First-principles data

According to HSE06, magnesium-site sodium (Na(Mg)) in rocksalt magnesium oxide (net spin 1 μB at charge 0 and 0 μB at charge -1) (remark: from an extrapolated curve; such barriers missed their lab check, and real ones can be far lower) has a classical hole trapping barrier from configuration-coordinate potential energy curves, defect charge -1 before capture of 0.10 eV and a Marcus hole-capture barrier, q = -1 of 0.12 eV. According to r²SCAN, a Zn atom (bonded to 4 O; 3.32 Å from the defect) at an O vacancy (charge +2; the missing O was bonded to 4 Zn; nearest metals Zn at 1.9 Å, Zn at 2.0 Å, Zn at 2.1 Å, Zn at 2.9 Å and Zn at 3.3 Å) in amorphous InZnO_x (In/Zn = 1/5) (remark: such values missed their lab check; a learned potential made the glass) has a ⁶⁷Zn quadrupolar coupling constant C_Q of -26.4 MHz and an asymmetry parameter of the nuclear quadrupole interaction of 0.86. At the r2SCAN+rVV10 level, bare m-HfO2(-111) with adsorbed Co(CO)3(NO) (coverage 0.76 per nm², intact) shows a Bader charge on the adsorbate (net, positive for electron loss) of -0.18 e and an adsorbate-induced shift of the vacuum level of 0.43 eV. According to HSE06, a tantalum interstitial defect (Ta(i)) in cubic InAl3P4 (P-43m) (an ordered alloy, with the pure elements as reservoirs) (remark: a lower state may be missing; a hybrid suits this metal reservoir poorly; not checked against measurements) has a formation energy with the Fermi level at midgap of 3.52 eV, a favoured charge state with the Fermi energy at the middle of the band gap of 2 e, a ΔE_f(q = +4) with the Fermi energy at the VBM of 0.80 eV, a ΔE_f(q = +2) with the Fermi energy at the VBM of 1.11 eV, a ΔE_f(q = +1) with the Fermi energy at the VBM of 2.38 eV and a ΔE_f(q = 0) with the Fermi energy at the VBM of 4.20 eV. At the optB88-vdW//rev-vdW-DF2 level, the TaSi2(10-12) surface reaction SiI2* → SiI* + I* (Si-terminated slab, 15.7 at./nm² of preadsorbed Si) (1.53 nm² cell) (remark: the same calculation in rev-vdW-DF2 missed its lab check on clean surfaces' barriers; the barrier may be too high, as the path starts above the reactants' lowest state; counts from the reactant's rearranged layer; the top may be too high, as its layer is in a higher form than the reactant's; the layer is metastable) shows an E_TS − E(gas-phase reactant) of -1.93 eV. According to PBEsol + defect scattering theory, a carbon–vacancy defect pair (C(i)–V(Nb)) in cubic niobium (Im-3m) has a Δρ_0/c in the dilute limit of 7.75 μΩ cm per at.%. According to PBEsol ΔSCF on r2SCAN+rVV10 geometries, a B atom (bonded to 3 F, and to O of the surface) of intact adsorbed BF3 on anatase TiO2(001) hydroxylated to 4.7 terminal OH groups/nm² (coverage 0.78 per nm²) (remark: not checked against measurements; the real surface's full reconstruction is left out) has a ΔBE(B 1s) vs. gas-phase BF3 (reference B bonded to 3 F) of -3.62 eV. At the r²SCAN level, Al on Si's site next to interstitial H in HfSiO4 (I41/amd) (charge 0, atom: O with 1 Al at 1.71 Å and 2 Hf at 2.03 to 2.19 Å, 1.7 Å from the defect) shows an O Bader charge q (ground state) of -1.43 e and a shift in the QTAIM atomic charge of O from its value in the defect-free crystal of 0.05 e.